First-principles data

Within DFT-r2SCAN, Ba7CaO8 (space group Fm-3m) is found to have a net magnetization of 0.0 μ_B/atom. CaMgMo6S8 (space group P-1) was studied in r²SCAN+rVV10, where its net magnetization equals 0.0 μ_B/atom. Within DFT-r2SCAN, orthorhombic CuSr2KO3 (space group Pmma, orthorhombic) is found to have a net magnetization of 0.0 μ_B/atom. hexagonal Ti4C3Sb (space group P63/mmc, hexagonal) was studied in DFT-r2SCAN, where its net magnetization equals 0.0 μ_B/atom. Within r²SCAN+rVV10, rhombohedral Rb2Ge2Se5 (space group R3, rhombohedral) is found to have a net magnetization of 0.0 μ_B/atom. Within DFT-r2SCAN, cubic ZnN2H4 (space group I-43m, cubic) is found to have a net magnetization of 0.0 μ_B/atom. Cs2MgHg2Te4 (space group Ibam) was studied in DFT-r2SCAN, where its net magnetization equals 0.0 μ_B/atom. trigonal Hf2UC3 (space group P-3m1, trigonal) was studied in DFT-r2SCAN, where its net magnetization equals 0.0 μ_B/atom.